Crystal, Symmetry, Case, Functional, Remark, Result, experimental value
ScTi₂NiO₆, "R3, #146", -, DFT (r2SCAN), -, ρ 4.635 g/cm³; mean nearest-neighbour distance 1.956 Å; unit-cell parameter a 5.148 Å; length of lattice vector c 13.84 Å; average distance from the Ni site to its 6 nearest neighbors 2.098 Å, -
W2MoSi2, P4/mbm, -, BEEF-vdW, -, average volume per atom 15 Å3/atom, -
TiMnTe₄, "P3̄m1, #164", "biaxial ε_∥ = +1.5%, (0001) plane", rev-vdW-DF2, -, unit-cell parameter a 3.821 Å; length of lattice vector c 12.37 Å; ρ 6.511 g/cm³; mean nearest-neighbour distance 2.722 Å; minimum first-shell distance around Ti 2.778 Å; longest center-to-vertex distance in the Ti coordination polyhedron 2.778 Å, -
Ti₆RuPd, "Pm3̄, #200", -, MACE-MPA-0 (machine-learned potential), doubtful: the cell is unstable against strain in DFT, bulk modulus 140 GPa, -
Nb₂VN₃, "R32, #155", -, MS2, -, mean density of states in a window of roughly ±0.2 eV centred on E_F 0.107 states/eV per atom, -
In₃Ga₂AsSb₄, "Imm2, #44", -, mTASK, -, median energy of optical transitions 3.715 eV, -
Pb₂SnZnTe₄, "R3̄m, #166", -, DFT (PBEsol), -, average volume per atom 30 Å3/atom, -
C₇H₄BrNS, "P2₁, #4", -, DFT (LDA), -, CBM effective mass 2.72 m0, -
CaGeSe₂O₈, "R3̄m, #166", -, MACE-MPA-0 (machine-learned potential), -, average volume per atom 14 Å3/atom, -
NbW₄Co₅, "P4/mmm, #123", -, PET-OMat-S (machine-learned potential), doubtful: the cell is unstable against strain in DFT, c11 176.3 GPa; c12 341.8 GPa; c13 167.7 GPa; c33 276.2 GPa; c44 53.26 GPa, -
MgCu4Sn, F-43m, -, DFT (PBEsol), -, average volume per atom 14 Å3/atom, -
C22H8NiO6S12, P21/c, at 3 GPa, rSCAN, -, hole eff. mass (directional harmonic avg.) 1.350 m0, -
palladium monosilicide (PdSi), "Pm3̄m, #221", -, SCAN+rVV10, -, ΔH_f -0.3 eV per atom, PdSi (Pnma): formation enthalpy = -57.8 kJ/mol
Rh2CoIn, I4/mmm, -, SevenNet-l3i5 (machine-learned potential), doubtful: it relaxed to a cell whose proportions differ from the given one's by over 8%, minimum optical phonon frequency ω_min at the Γ point (imaginary modes negative) 82.17 cm-1, -
Sc₄ZrAg₅, "P4/mmm, #123", -, DFT (PBEsol), -, bulk modulus 97 GPa, -
Mg₈SeTe₇, "Fmm2, #42", "biaxial ε_∥ = -0.75%, (100) plane", WC, -, hole eff. mass (directional harmonic avg.) 0.441 m0, -